Simulation summary

Task: estimate the r²SCAN+rVV10 result for trigonal CrTeCl (space group P3m1, No. 156).
Answer: electrons per atom (filled shells, Cl 3p) 5.5 and band centre from the valence band top (filled shells, Cl 3p) -4.74 eV